amorphous indium gallium zinc oxide with an atomic ratio of In:Ga:Zn = 1:3:2, O atom (bonded to 1 In and 2 Ga; 2.97 Å from the defect) at an O vacancy holding two H (charge +2; as one H on metal and a hydroxyl; the missing O was bonded to 2 In, 1 Ga and 1 Zn; nearest metals Ga at 1.7 Å, In at 2.2 Å, Zn at 2.6 Å, In at 2.7 Å and Ga at 3.7 Å) by r2SCAN (remark: not checked against measurements; a learned potential made the glass; without the cell's charged background, about 0.2 eV higher per unit of positive charge; with the core hole its sign may differ) -> O 1s binding energy shift without final-state effects, relative to the O average in the defect-free film 0.22 eV, O 1s BE shift (initial state only, same atom, defective minus pristine) 0.05 eV